| Compound | Space group | Method | Result |
|---|---|---|---|
| Mg₃Cd₃S₄Te₂ | P3m1 | MACE-MPA-0 (machine-learned potential) | stiffness matrix element C44 12.65 GPa; Poisson's ratio (Hill) 0.348; polycrystalline longitudinal sound velocity 4.051 km s⁻¹; vt (polycrystal) 1.955 km s⁻¹; elastic Debye temperature θD 214.3 K |
| Hf2TiN2 | R-3m | PET-MAD-S 1.6 (machine-learned potential) | stiffness matrix element C44 122.4 GPa; Poisson's ratio (Hill) 0.227; polycrystalline longitudinal sound velocity 5.656 km s⁻¹; vt (polycrystal) 3.360 km s⁻¹; elastic Debye temperature θD 472.4 K |
| Cs₂AgRhCl₆ (cesium silver rhodium chloride) | P3̄m1 | PET-OMAD-S (machine-learned potential) | stiffness matrix element C44 1.17 GPa; Poisson's ratio (Hill) 0.302; polycrystalline longitudinal sound velocity 1.893 km s⁻¹; vt (polycrystal) 1.007 km s⁻¹; elastic Debye temperature θD 109.8 K |
| La₃CuN₃ (lanthanum copper nitride) | P4/mmm | PET-OMat-S (machine-learned potential) | stiffness matrix element C44 44.79 GPa; Poisson's ratio (Hill) 0.285; polycrystalline longitudinal sound velocity 5.138 km s⁻¹; vt (polycrystal) 2.815 km s⁻¹; elastic Debye temperature θD 357.6 K |
| Ca2Zn3O5 | R3m | MACE-MPA-0 (machine-learned potential) | stiffness matrix element C44 8.37 GPa; Poisson's ratio (Hill) 0.404; polycrystalline longitudinal sound velocity 5.432 km s⁻¹; vt (polycrystal) 2.185 km s⁻¹; elastic Debye temperature θD 301.2 K |
| Ta₂MoLi intermetallic | P4/mmm | PET-MAD-S 1.6 (machine-learned potential) | stiffness matrix element C44 50.63 GPa; Poisson's ratio (Hill) 0.329; polycrystalline longitudinal sound velocity 4.301 km s⁻¹; vt (polycrystal) 2.171 km s⁻¹; elastic Debye temperature θD 285.6 K |
| KNa₄Br₅ (potassium sodium bromide) | R3̄m | PET-MAD-S 1.6 (machine-learned potential) | stiffness matrix element C44 15.31 GPa; Poisson's ratio (Hill) 0.254; polycrystalline longitudinal sound velocity 3.458 km s⁻¹; vt (polycrystal) 1.986 km s⁻¹; elastic Debye temperature θD 216.1 K |
| LaNi2Mg | R-3m | SevenNet-l3i5 (machine-learned potential) | stiffness matrix element C44 24.59 GPa; Poisson's ratio (Hill) 0.321; polycrystalline longitudinal sound velocity 3.870 km s⁻¹; vt (polycrystal) 1.988 km s⁻¹; elastic Debye temperature θD 245.9 K |
| RbLiPdF6 | P312 | SevenNet-0 (machine-learned potential) | stiffness matrix element C44 11.87 GPa; Poisson's ratio (Hill) 0.313; polycrystalline longitudinal sound velocity 3.399 km s⁻¹; vt (polycrystal) 1.775 km s⁻¹; elastic Debye temperature θD 230.5 K |
| AuGeAs | R3m | PET-OMat-S (machine-learned potential) | stiffness matrix element C44 13.68 GPa; Poisson's ratio (Hill) 0.271 |
| Zr3Au2Ga | P4/mmm | PET-OMat-S (machine-learned potential) | stiffness matrix element C44 68.27 GPa; Poisson's ratio (Hill) 0.380; polycrystalline longitudinal sound velocity 3.878 km s⁻¹; vt (polycrystal) 1.708 km s⁻¹; elastic Debye temperature θD 213.8 K |
| Sc₃LiIn₃Si₂ (scandium lithium indium silicide) | P6̄2m | PET-OMAD-S (machine-learned potential) | stiffness matrix element C44 55.63 GPa; Poisson's ratio (Hill) 0.271; polycrystalline longitudinal sound velocity 4.998 km s⁻¹; vt (polycrystal) 2.800 km s⁻¹; elastic Debye temperature θD 349.0 K |